- (10$\bar{1}$3) symmetric tilt grain boundary about [1$\bar{2}$10] in h.c.p. Ru, tensile loading along the GB normal, 0 K, lateral cell constrained, 44 sites, minimum in-plane width 2.7 Å, GBs 13 Å apart: r2SCAN (remark: not checked against measurements; too small to tell from the scatter between runs) relative change in ideal tensile strength versus bulk loaded along the same direction in the primitive cell -8.2 %
- H at an interstitial site near the interface between the MoS$_2$ monolayer and its amorphous HfO$_2$ overlayer, 0.5 Å inside a-HfO$_2$ from interface 2, coordinated by 1 O (q = +1) or 1 S (q = -1): HISS (remark: one site in one model; one charge is only metastable; the same calculation in HSE06 missed its lab check) (+1/-1) charge transition level above the VBM of monolayer MoS$_2$ 3.11 eV
- Ru diffusion along the Σ11 [1$\bar{1}$0] symmetric tilt boundary with a (113) boundary plane in fcc Rh: RPBE (remark: the same calculation in r2SCAN missed its lab check; not relaxed in its magnetic state) [33$\bar{2}$] diffusion activation energy, migration plus any defect formation 3.32 eV, activation energy in the easiest direction minus the bulk value -1.35 eV, activation energy of the triple product sδD_gb minus that of bulk diffusion (easiest direction) -1.36 eV
- wurtzite GaN (space group P6$_3$mc, #186), scandium–iron complex (Sc$_{Ga}$–Fe$_{Ga}$), charge +1, spin 2, about C1 symmetry, nucleus: Ga with 4 N at 1.93 to 2.01 Å, 3.15 Å from the atom with the most spin: PBEsol on HSE06 geometries (remark: the isotropic part lacks core polarization) isotropic hyperfine parameter a(⁶⁹Ga) 12.4 MHz, Ga-69 dipolar hyperfine constant A$_{dip}$ (A∥ = A$_{iso}$ + 2A_dip) -0.39 MHz
- W on Ga's site with added H near the interface of amorphous Al2O3 on β-Ga2O3(-201), at a depth of 2.3 Å inside the β-Ga$_2$O$_3$, measured from interface 1: HISS (remark: one site in one model; the passivant doesn't stay bonded at the defect; its depth differs with its charge; not checked against measurements) (+4/+3) charge transition level above the VBM of β-Ga$_2$O$_3$ 2.71 eV, (+3/+2) charge transition level above the VBM of β-Ga$_2$O$_3$ 3.54 eV, (+2/0) charge transition level above the VBM of β-Ga$_2$O$_3$ 5.06 eV
- amorphous Ga$_2$O$_3$ (a-Ga$_2$O$_3$), O atom (bonded to 3 Ga; 2.70 Å from the defect) (the lower in coupling of 2 such) at interstitial H (charge -1; as H on metal; nearest metals Ga at 1.6 Å, Ga at 2.0 Å, Ga at 2.7 Å, Ga at 2.9 Å and Ga at 2.9 Å): r2SCAN (remark: such values missed their lab check; a learned potential made the glass; usually not the lowest form at this charge) oxygen-17 quadrupolar coupling C_Q 5.22 MHz, EFG asymmetry parameter η 0.74
- zinc-blende AlP (space group F-43m), Pt on Al's site: DD-RSH-CAM d$_{min}$(Pt–P), q = -1 2.34 Å, off-center distance of the Pt dopant, charge state -1 0.19 Å, d$_{min}$(Pt–P), q = -2 2.35 Å, off-center distance of the Pt dopant, charge state -2 0.09 Å
- Si$_{0.5}$Ge$_{0.5}$(100) with OH and H coadsorbed at the Si and Ge sites, respectively, of every dimer, on alternate sides of the row, Ti atom (in Cl3Ti; bonded to 3 Cl, and to O of the surface) of the adsorbed product of the step O-H* + TiCl4 → O-TiCl3* + HCl, θ = 0.82 nm⁻²: PBEsol ΔSCF on r2SCAN+rVV10 geometries (remark: its lab check passed, but had no case like this; one random arrangement of the alloy; its calibration, in a metal, may not carry over; the product may have lower forms; less sure, as electrons probably drifted into a level that the hole pulls down; less sure for a transition metal in a compound) Ti 2p3/2 binding energy (referenced to the vacuum level of the adsorbate-free surface, calibrated to one measured line) 461.00 eV
- fluorinated monoclinic HfO2(-111), with 18.3 F per nm², ligand transfer F* + HBr → Br* + HF, which hands Br to a top Hf atom (originally bonded to 5 F and 3 O), 1.31 nm² cell: rev-vdW-DF2//r2SCAN+rVV10 (remark: not checked against measurements; a surface atom is also pulled from its site; other bonds change too; the product has a lower form; the starting site has a lower form; the surface is metastable, as it has a lower form) energy of the separated products relative to the separated reactants 0.68 eV, E$_{des}$(product) 0.79 eV
- reaction Si$_2$Cl$_6$* → 2 SiCl$_3$* on Co/Si-terminated CoSi(100) precovered with 3.4 CO per nm², in-plane cell area 1.17 nm²: RPBE//rev-vdW-DF2 (remark: only an estimate, as no saddle converged) transition-state energy relative to that on the clean surface, both referenced to the gas phase 1.62 eV
- oxidation of Si(OSiH$_3$)(OH)$_2$-CH$_3$ (a cluster model of low-k organosilicate glass, OSG) at the Si-C bond by H$_2$O$_2$ in the presence of F⁻ in water, 3 extra waters included explicitly, relative to the preassociated etchant at 1 M, multistep oxidation path: LC-ωPBE-D3(BJ)/SMD//B3LYP-D4 (remark: this method missed its lab check) effective activation Gibbs energy at 25 °C (maximum rise above the lowest preceding minimum, reactants included) 177.5 kJ/mol, log10 of the Eyring rate constant per bond (s⁻¹) at 25 °C and 1 M preassociated etchant -18.3
- Sn_6 supported on Si(100)(2×1)-H, two H per dimer (one on each dimer atom), lowest-energy 3D or upright configuration: r2SCAN+rVV10 shortest Sn-Sn bond length in the cluster 2.86 Å, shortest bond length to surface H 3.00 Å, total Bader charge of the cluster 0.12 e, net spin magnetisation of the cluster by Hirshfeld partitioning 0.0 Bohr magnetons, adhesion energy of the cluster to the support, without cluster relaxation energy (positive = attractive) 0.58 eV